DFT results

optB88-vdW//rev-vdW-DF2 predicts that the splitting of surface-bound Si₂H₆ into 2 surface-bound SiH₃ fragments on molybdenum(110) with a pre-existing oxygen coverage of 10.7 atoms per nm² (1.12 nm² cell) (remark: the same calculation in rev-vdW-DF2 missed its lab check on clean surfaces' barriers; the layer rearranges into a higher form than its reference, and a lower one may exist; an adsorbed state may be short-lived; the layer has a lower arrangement that the search missed) has a reverse activation barrier from the separately adsorbed products of 1.77 eV.

DFT-r2SCAN gives C substituting for Si at the coincidence interface of Si-terminated CoSi2(111) with Ta-terminated WC-type TaN(0001) (one solute atom per 0.86 nm², matched at 7:12 surface cells, rotated by 10.9°, TaN strained by -2.2% and -2.2%) (remark: this method missed its lab check; an idealized interface, with no sites tried inside the TaN; the conductor would break within itself first) a free-surface minus interface segregation energy per solute atom (Rice-Wang, negative = embrittling), with the solute on the CoSi₂ fracture surface of 1.65 eV and a ΔW_sep (solute on the CoSi₂ fracture surface) of 0.31 J/m².

r²SCAN on r²SCAN+rVV10 geometries predicts that a Mo atom (in F5Mo; bonded to 5 F, and to N of the surface) of the adsorbed product of the step N-H* + MoF6 → N-MoF5* + HF on β-Si₃N₄(0001) slab terminated by 6.0 NH₂ and 6.0 NH per square nanometer of surface (coverage 0.67 per nm²) (remark: the product may have lower forms) has a ground-state QTAIM charge of Mo of 2.95 e.

r²SCAN with semicore states gives a Zn atom (bonded to 4 O at 1.93 to 2.08 Å) in amorphous mixed oxide of indium, gallium and zinc in the atomic proportions 5:1:3 (defect-free, quenched sample 3) (remark: such values missed their lab check; a learned potential made the glass) a ⁶⁷Zn quadrupolar coupling constant C_Q of 23.3 MHz.

DFT-r2SCAN gives N segregated to the Σ11 (113)[11̄0] symmetric tilt GB in face-centred cubic Cu (interstitial, 1.18 solute atoms per nm²) a shortest N-Cu contact of 1.99 angstrom, a Bader charge qB of the N impurity of -1.24 e and a normal expansion relative to the clean grain boundary of 0.05 angstrom.

optB88-vdW//rev-vdW-DF2 gives the reaction CoCp(CO)2(g) + Si2H6(g) → CoSi2(s) + 5/2 C2H2(g) + 2 CO(g) + 3 H2(g) (remark: this method missed its lab check, putting depositions too far uphill) an electronic reaction energy ΔEr of 5.17 eV, a ΔG_rxn (200 °C, each gas at 1 bar) of 1.23 eV, a ΔG_rxn (300 °C, each gas at 1 bar) of 0.50 eV and a ΔG_rxn (400 °C, each gas at 1 bar) of -0.24 eV.

harmonic transition-state theory on RPBE//rev-vdW-DF2 gives *Ta(NH)Cl₄ → *Ta(HCl)NCl₃ on ε-TaN(101̄1) (N-terminated) (remark: the barrier may be too low, as DFT didn't follow the whole path; the barrier may be far too high, as the path may not begin at the reactant's lowest pose) a common logarithm of the rate constant of the back reaction in s⁻¹ at 300 °C of 1.4.

ωB97M-V//ωB97X-D3(BJ) predicts that the gas-phase dissociative electron attachment e⁻ + SeH(SMe) → Se(SMe)⁻ + H (remark: not checked against measurements) has a minimum energy thermochemically required for the reaction at 0 K of 0.95 eV.

r²SCAN+rVV10 gives the reaction Hf(NMe2)4 → C8H23HfN4* + H* (by C-H scission; Hf(NMe2)4 = tetrakis(dimethylamido)hafnium) at a full inhibitor layer of butanoic acid (bound by nPrCOOH → C4H7O2* + ½ H2; 6.3 per nm²), less one molecule per cell, on bare Ru(0001) slab (1.57 nm² cell) (remark: not checked against measurements) a transition-state energy relative to the separated reactants of 1.68 eV, a reaction barrier from the adsorbed state of 2.28 eV and a ΔETS = ETS(with inhibitor) − ETS(without inhibitor), best site on each surface of 5.25 eV.

DFT-HSE06 predicts that Pt on Ga's site in wurtzite GaN (P63mc) (charge 0, spin 3/2, about C3v symmetry, nucleus: N with 3 Ga at 1.93 to 1.94 Å and 1 Pt at 2.10 Å, 2.1 Å from the atom with the most spin, mean of 4 alike) has an isotropic part of the nitrogen-14 hyperfine tensor of 10.4 MHz, an axial part b of the ¹⁴N hyperfine interaction (A∥ = a_iso + 2b) of 3.23 MHz, a ¹⁴N nuclear quadrupole coupling constant of 1.20 MHz, an EFG asymmetry (Vxx − Vyy)/Vzz of 0.05, a site spin magnetisation (Voronoi-cell integration) of 0.291 electrons and a Ns↑ − Ns↓ in the atom's PAW sphere of 0.014 electrons.

r²SCAN-D4//ωB97X-D3(BJ) gives the gas-phase dissociative ionization e⁻ + RhCp(CO)(NMe3) → RhCp(CO)⁺ + NMe3 + 2 e⁻ (remark: not checked against measurements) a minimum energy thermochemically required for the reaction at 0 K of 8.31 eV.

DFT-HSE06 predicts that an O dangling bond (backed by one Si) near the interface of SiO2 on Si0.75Ge0.25(110) strained to Si (5.8 Å into the amorphous SiO2 from interface 1) (remark: one site in one model) has a net spin magnetic moment in charge state 0 of 1 Bohr magnetons, a length of the shortest bond formed by the O atom, with Si, charge state 0 of 1.652 angstrom, a partial charge of the oxygen atom from intrinsic atomic orbitals, charge state 0 of -0.50 e and a highest Hirshfeld atomic spin density, on O, q = 0 of 0.87 Bohr magnetons.

ωB97M-V//r²SCAN+rVV10 predicts that the reaction N-H* + MoO2(acac)2 → N-MoO2(acac)* + Hacac (MoO2(acac)2 = bis(acetylacetonato)dioxomolybdenum) on AlN(0001), with NH2 on three in four of the top Al atoms and NH3 on the rest (1.00 nm² cell) (remark: not checked against measurements; other bonds change too; the polar slab has an unscreened field) has an E(separated products) − E(separated reactants) of 0.02 eV.

r²SCAN + Boltzmann transport gives purple plague (AuAl₂) (remark: this method missed its lab check) an electron-phonon resistivity ρe-ph at T = 295 K of 5.92 μΩ cm, an electron-phonon resistivity ρe-ph at T = 373 K of 7.75 μΩ cm and an electron-phonon resistivity ρe-ph at T = 673 K of 14.6 μΩ cm.

scalar-relativistic r²SCAN gives a pair of neutral Mg and Xe atoms in vacuum (lowest electronic state found, spin-unrestricted) a ⟨S²⟩ value at R = 1.8 Å of 0.00, a ⟨S²⟩ value at R = 2 Å of 0.00, a ⟨S²⟩ value at R = 2.2 Å of 0.00, a ⟨S²⟩ value at R = 2.4 Å of 0.00, a ⟨S²⟩ value at R = 2.6 Å of 0.00 and a ⟨S²⟩ value at R = 2.8 Å of 0.00.

CCSD(T)//ωB97X-D3(BJ) predicts that gaseous P(NMe2) (name: (dimethylamido)phosphorus) (remark: not checked against measurements; spin-contaminated) has a vertical ionisation energy (VIE) of 6.88 eV, an adiabatic ionisation energy of 6.83 eV, an EA_v of 0.44 eV and an electron affinity (adiabatic) of 0.63 eV.